Compound	Case	Functional	Remark	Result
an adlayer of SiH3 on Si-terminated TaSi2(10-12)	1.53 nm² cell	optB88-vdW//rev-vdW-DF2	not checked against measurements	mean formation energy per adsorbate (0.7 per nm², against SiH4(g) and H2(g)) -0.73 eV; mean formation energy per adsorbate (2.6 per nm², against SiH4(g) and H2(g)) -0.81 eV; mean formation energy per adsorbate (3.9 per nm², against SiH4(g) and H2(g)) -0.78 eV; mean formation energy per adsorbate (5.2 per nm², against SiH4(g) and H2(g)) -0.74 eV
an adlayer of atomic H on Al-terminated Al3Ti(110)	1.4 nm² cell	RPBE//rev-vdW-DF2	not checked against measurements; the surface itself rearranges	mean formation energy per adsorbate (23.6 per nm², against H2(g)) 0.07 eV
adlayer of iPr-amd on Cu(111)	1.41 nm² cell, iPr-amd: N,N'-diisopropylacetamidinate	RPBE//rev-vdW-DF2	not checked against measurements	mean formation energy per adsorbate (0.7 per nm², against CH4(g), NH3(g) and H2(g)) 9.36 eV; mean formation energy per adsorbate (1.4 per nm², against CH4(g), NH3(g) and H2(g)) 9.51 eV; mean formation energy per adsorbate (2.1 per nm², against CH4(g), NH3(g) and H2(g)) 10.68 eV
H/NiSi2(111) adlayer system with atomic H on the Si termination	slab area 1.15 × 10⁻¹⁴ cm² per cell	r2SCAN+rVV10//rev-vdW-DF2	not checked against measurements	mean formation energy per adsorbate (0.9 per nm², against H2(g)) -0.42 eV; mean formation energy per adsorbate (2.6 per nm², against H2(g)) -0.40 eV; mean formation energy per adsorbate (5.2 per nm², against H2(g)) -0.38 eV; mean formation energy per adsorbate (7.8 per nm², against H2(g)) -0.38 eV; mean formation energy per adsorbate (10.4 per nm², against H2(g)) -0.27 eV; mean formation energy per adsorbate (13.0 per nm², against H2(g)) -0.18 eV
CH overlayer on Ti5Si3(0001) with both Si and Ti exposed	slab area 1.44 × 10⁻¹⁴ cm² per cell	rev-vdW-DF2	not checked against measurements; the program warned about an electronic state	mean formation energy per adsorbate (0.7 per nm², against CH4(g) and H2(g)) 0.30 eV; mean formation energy per adsorbate (2.8 per nm², against CH4(g) and H2(g)) 0.49 eV; mean formation energy per adsorbate (4.2 per nm², against CH4(g) and H2(g)) 0.68 eV; mean formation energy per adsorbate (6.3 per nm², against CH4(g) and H2(g)) 0.88 eV; mean formation energy per adsorbate (8.3 per nm², against CH4(g) and H2(g)) 1.07 eV
CH3CH(CH3)O overlayer on TiN(100) with both N and Ti exposed	slab area 1.07 × 10⁻¹⁴ cm² per cell	rev-vdW-DF2	not checked against measurements; the surface itself rearranges; at best metastable in rev-vdW-DF2; a forced packing, past saturation	mean formation energy per adsorbate (8.4 per nm², against CH4(g), H2O(g) and H2(g)) 3.61 eV
an adlayer of CH3C on N-terminated ε-TaN(10-11)	1.12 nm² cell	rev-vdW-DF2	not checked against measurements; the surface itself rearranges; lies above a mixture of thinner and denser layers in rev-vdW-DF2	mean formation energy per adsorbate (8.0 per nm², against CH4(g) and H2(g)) 2.06 eV
adlayer of MeCp on Hf/N-terminated HfN(100)	slab area 1.03 × 10⁻¹⁴ cm² per cell	r2SCAN+rVV10//rev-vdW-DF2	not checked against measurements; the program warned about an electronic state	mean formation energy per adsorbate (2.9 per nm², against CH4(g) and H2(g)) 5.34 eV; mean formation energy per adsorbate (3.9 per nm², against CH4(g) and H2(g)) 5.59 eV
N adlayer on the Mo(111) surface	slab area 1.2 × 10⁻¹⁴ cm² per cell	RPBE//rev-vdW-DF2	the surface itself rearranges; at best metastable in rev-vdW-DF2	mean formation energy per adsorbate (18.3 per nm², against N2(g)) -0.43 eV
an adlayer of atomic P on Ni/Si-terminated NiSi(010) (axes b < a < c)	1.16 nm² cell	RPBE//rev-vdW-DF2	not checked against measurements	mean formation energy per adsorbate (0.9 per nm², against PH3(g) and H2(g)) -1.07 eV; mean formation energy per adsorbate (3.5 per nm², against PH3(g) and H2(g)) -1.07 eV; mean formation energy per adsorbate (5.2 per nm², against PH3(g) and H2(g)) -0.85 eV; mean formation energy per adsorbate (6.9 per nm², against PH3(g) and H2(g)) -0.67 eV; mean formation energy per adsorbate (10.4 per nm², against PH3(g) and H2(g)) -0.40 eV; mean formation energy per adsorbate (13.9 per nm², against PH3(g) and H2(g)) -0.25 eV
an adlayer of N(CH3)2 on Mo/Si-terminated tetragonal MoSi2(110)	1.25 nm² cell	optB88-vdW//rev-vdW-DF2	not checked against measurements; the surface itself rearranges; a forced packing, past saturation	mean formation energy per adsorbate (7.2 per nm², against CH4(g), NH3(g) and H2(g)) 2.45 eV
atomic bromine adsorbate layer on the Sc/Si-terminated ScSi(010) slab (bulk cell with c < a < b)	slab area 1.16 × 10⁻¹⁴ cm² per cell	RPBE//rev-vdW-DF2	not checked against measurements; at best metastable in rev-vdW-DF2; the program warned about an electronic state	mean formation energy per adsorbate (9.5 per nm², against Br2(g)) -1.57 eV
SiH overlayer on CoSi(100) with both Co and Si exposed	slab area 1.17 × 10⁻¹⁴ cm² per cell	RPBE//rev-vdW-DF2	not checked against measurements; the surface itself rearranges	mean formation energy per adsorbate (13.7 per nm², against SiH4(g) and H2(g)) -0.06 eV; mean formation energy per adsorbate (14.5 per nm², against SiH4(g) and H2(g)) 0.01 eV
an adlayer of C2H5 on Al-terminated θ-CuAl2(001)	1.46 nm² cell	RPBE//rev-vdW-DF2	not checked against measurements; the surface itself rearranges	mean formation energy per adsorbate (10.3 per nm², against CH4(g) and H2(g)) 2.85 eV
adlayer of iPr-amd on Si-terminated CoSi2(111)	1.49 nm² cell, iPr-amd: N,N'-diisopropylacetamidinate	r2SCAN+rVV10//rev-vdW-DF2	not checked against measurements	mean formation energy per adsorbate (0.7 per nm², against CH4(g), NH3(g) and H2(g)) 5.83 eV; mean formation energy per adsorbate (1.3 per nm², against CH4(g), NH3(g) and H2(g)) 5.99 eV; mean formation energy per adsorbate (2.0 per nm², against CH4(g), NH3(g) and H2(g)) 6.51 eV; mean formation energy per adsorbate (2.7 per nm², against CH4(g), NH3(g) and H2(g)) 7.23 eV
CH3O-covered Si-terminated PtSi(011) (cell axes b < a < c)	slab area 1.58 × 10⁻¹⁴ cm² per cell	RPBE//rev-vdW-DF2	not checked against measurements; the surface itself rearranges; may be far too high, as forms that rebuild the surface were set aside	mean formation energy per adsorbate (7.6 per nm², against CH4(g), H2O(g) and H2(g)) 0.70 eV; mean formation energy per adsorbate (10.1 per nm², against CH4(g), H2O(g) and H2(g)) 1.22 eV; mean formation energy per adsorbate (10.8 per nm², against CH4(g), H2O(g) and H2(g)) 1.38 eV